| compound | case | method | nearest-neighbour distance dNN of Br (neighbour: O), charge +7 [angstrom] | Δr(Br) from the lattice site, q = +7 [angstrom] | nearest-neighbour distance dNN of Br (neighbour: O), charge +5 [angstrom] | Δr(Br) from the lattice site, q = +5 [angstrom] | nearest-neighbour distance dNN of Br (neighbour: O), charge +3 [angstrom] | Δr(Br) from the lattice site, q = +3 [angstrom] |
|---|---|---|---|---|---|---|---|---|
| anatase TiO2 | bromine at the oxygen position (Br_O) | r2SCAN meta-GGA | 1.74 | 2.29 | 1.77 | 1.82 | 2.01 | 1.56 |